Calculated properties

We ran r2SCAN+rVV10//rev-vdW-DF2 on AlH2(ads) → AlH(ads) + H(ads) on RuAl(110) with mixed Al/Ru termination (remark: this method puts whole depositions too far uphill; the slab's lower magnetic state isn't used) and found that its reaction energy (each species adsorbed separately) is -0.18 eV. When the reaction Ni(CH2CHCH2)(Cp)* + O* → Ni(CH2CHCH2)* + cyclo[CH(O)CHCHCHCH]* on Ni(111) is calculated with optB88-vdW//rev-vdW-DF2 (remark: this method puts whole depositions too far uphill), the reaction energy (each species adsorbed separately) is -0.49 eV. We ran RPBE//rev-vdW-DF2 on the reaction NH2NH* → NH2N* + H* on Rh(100) (remark: not checked against measurements) and found that its reaction energy (each species adsorbed separately) is -0.03 eV. We ran rev-vdW-DF2 on the reaction Ni(PF3)3* → Ni(PF3)2* + PF3* on Al-terminated Ni2Al3(10-11) (remark: this method puts whole depositions too far uphill; an adsorbate has partly split) and found that its reaction energy (each species adsorbed separately) is -2.00 eV. When the splitting of surface-bound Si2H6 into 2 surface-bound SiH3 fragments on ruthenium(10-15) with a pre-existing silicon coverage of 5.9 atoms per nm² (1.35 nm² surface supercell) is calculated with optB88-vdW//rev-vdW-DF2 (remark: not checked against measurements; an adsorbate has partly split; an adsorbed state may be short-lived; it may split as it lands), the reaction energy (each species adsorbed separately) is -1.38 eV. When HCOOH* → CHOH* + O* on Ir(111) already carrying 2.9 × 10¹⁴ PF3/cm² (1.03 nm² surface supercell) is calculated with r2SCAN+rVV10//rev-vdW-DF2 (remark: not checked against measurements), the reaction energy (each species adsorbed separately) is 0.19 eV. When HCOOH* + I* → HCOO* + HI* on Mo(321) (5.4 I/nm² precoverage) (1.11 nm² surface supercell) is calculated with rev-vdW-DF2 (remark: not checked against measurements; the layer rearranges into a higher form than its reference, and a lower one may exist), the reaction energy (each species adsorbed separately) is 0.44 eV. We ran r2SCAN+rVV10 on the reaction Si-O + HF → Si-F + H-O of one molecule with one Si-O bond in Na2Si2O5 (amorphous) (at one 1.57 Å bond between the attacked Si (bonded to 4 O) and the leaving O (bonded to 1 Si and 3 Na, at 94°, 99° and 127° to the bond), selected for its low transition state) (remark: this method missed its lab check on reaction energies; a learned potential made the glass; other bonds change too; the search is unsure in glasses with a metal; the attacked bond doesn't fully break) and found that its reaction energy (from the free gas and the empty glass, negative if favourable) is -1.19 eV. We ran ωB97M-V//r2SCAN+rVV10 on the etch step (*Ge)2GeF2 + Cl2(g) → (*Ge)GeClF2 + *GeCl (Cl2 breaking the Ge-Ge back bond; once the site has reacted with 1 F2) on Ge(111), with one F on each top Ge atom (1.25 nm² cell) (remark: not checked against measurements; an adsorbed atom starts beneath the surface; other bonds change too) and found that its reaction energy (from the separated reactants to the product) is -1.54 eV. We ran rev-vdW-DF2 on the step AlH(CH3)* → AlH* + CH3* on the (001) surface of η2-CuAl (b < c < a) with Al/Cu termination (remark: this method puts whole depositions too far uphill) and found that its reaction energy (each species adsorbed separately) is 0.01 eV. When the step H2* + Cl* → HCl* + H* on Ni/Si-terminated NiSi(111) at a pre-existing Cl coverage of 6.9 per nm² (1.16 nm² surface supercell) is calculated with optB88-vdW//rev-vdW-DF2 (remark: not checked against measurements; the layer rearranges into a higher form than its reference, and a lower one may exist), the reaction energy (each species adsorbed separately) is 0.57 eV. When surface decomposition of CH3NH* to CH2NH* + H* on the Al termination of NiAl(100) is calculated with r2SCAN+rVV10//rev-vdW-DF2 (remark: not checked against measurements), the reaction energy (each species adsorbed separately) is -0.19 eV. We ran optB88-vdW//rev-vdW-DF2 on the reaction Si3H8* → SiH3SiH2* + SiH3* on Si-terminated PtSi(011) (axes b < a < c) precovered with 3.8 CH2CHCH2 per nm² (1.58 nm² surface supercell) (remark: not checked against measurements) and found that its reaction energy (each species adsorbed separately) is -1.02 eV. When the reaction HCl* → Cl* + H* on Si-terminated MnP-type RhSi(011) (axes b < a < c) precovered with 8.8 Cl per nm² (1.58 nm² surface supercell) is calculated with RPBE//rev-vdW-DF2 (remark: not checked against measurements), the reaction energy (each species adsorbed separately) is -0.42 eV. When HCN* → CH* + N* on the Sc/Si-terminated ScSi(010) surface (lattice constants c < a < b) is calculated with RPBE//rev-vdW-DF2 (remark: not checked against measurements), the reaction energy (each species adsorbed separately) is 0.04 eV. When H loss from SiH3Cl* to give SiH2Cl* and H* on the Si-terminated (10-12) facet of TaSi2 already carrying 6.5 I adatoms per nm² (1.53 nm² surface supercell) is calculated with rev-vdW-DF2 (remark: not checked against measurements; the surface itself rearranges; an adsorbed state may be short-lived; the search may have missed a lower arrangement of the layer), the reaction energy (each species adsorbed separately) is 0.80 eV. When Pt(CH3)2(CO)(a) → Pt(CH3)(CO)(a) + CH3(a) on the platinum (111) surface is calculated with RPBE//rev-vdW-DF2 (remark: this method puts whole depositions too far uphill), the reaction energy (each species adsorbed separately) is -0.22 eV. We ran r2SCAN+rVV10//rev-vdW-DF2 on the reaction Si3H8* → SiH3SiH2SiH2* + H* on Si-terminated IrSi(011) (axes b < a < c) precovered with 2.5 CH2CHCH2 per nm² (1.57 nm² cell) (remark: not checked against measurements; it may split as it lands; the layer rearranges into a higher form than its reference, and a lower one may exist; an adsorbate has partly split; an adsorbed state may be short-lived) and found that its reaction energy (each species adsorbed separately) is -1.80 eV. When the reaction NH3* → NH2* + H* on Al/Cu-terminated θ-CuAl2(101) is calculated with RPBE//rev-vdW-DF2 (remark: not checked against measurements), the reaction energy (each species adsorbed separately) is -0.24 eV. We ran RPBE//r2SCAN+rVV10 on the ligand transfer F* + SiHCl(CH3)2 → H* + SiFCl(CH3)2, which hands H to a top Hf atom (originally bonded to 5 F and 3 O) on fluorinated m-HfO2(-111) with 18.3 F/nm² (surface unit cell of 1.31 nm²) (remark: not checked against measurements; the product has a lower form; the starting site has a lower form; the surface is metastable, as it has a lower form) and found that its reaction energy (from the separated reactants to the separated products) is 0.76 eV and its desorption energy of the gaseous product is -0.42 eV. We ran HSE06-D3(BJ)//r2SCAN+rVV10 with a ωB97M-V cluster correction on the etch step (*O)2SiCl2 + HCl(g) + H2O(g) → (*O)SiCl3 + *OH + H2O(g) (HCl breaking the Si-O back bond, with H2O as the proton's relay; once the site has reacted with 1 HCl) on single-silanol-terminated (101) surface of α-cristobalite SiO2 with a hydroxyl density of 4.9 nm⁻² (1.63 nm² supercell) (remark: not checked against measurements) and found that its reaction energy (from the separated reactants to the separated products) is 0.62 eV and its reaction energy (from the separated reactants to the adsorbed products, before desorption) is 0.05 eV. We ran RPBE//rev-vdW-DF2 on the bond scission of adsorbed PFO that gives PO* and F* on cobalt (0001) (remark: not checked against measurements) and found that its reaction energy (each species adsorbed separately) is -0.05 eV. We ran rev-vdW-DF2//r2SCAN+rVV10 on the reaction BCl* → B* + Cl* (decomposition of an adsorbed fragment; the group's Cl moves to a surface Ge atom that is bonded to its site) bridging neighbouring atoms of two dimers in one row (Si and Si) on Si0.5Ge0.5(001)-(2×1) at the Si in-plane lattice parameter (ε = −2.0%), otherwise clean (surface cell area 2.36 nm²) (remark: not checked against measurements; a state with two lone dangling bonds may have a lower, spin-polarized form; one random arrangement of the alloy; the reference surface relaxed to a lower form) and found that its reaction energy is 0.48 eV. We ran rev-vdW-DF2 on the reaction Si3H8* → SiH3SiHSiH3* + H* on Ni-terminated δ-Ni2Si(100) (axes b < a < c) precovered with 5.7 Cl per nm² (1.05 nm² surface supercell) (remark: not checked against measurements; an adsorbed state may be short-lived; it may split as it lands) and found that its reaction energy (each species adsorbed separately) is -0.45 eV.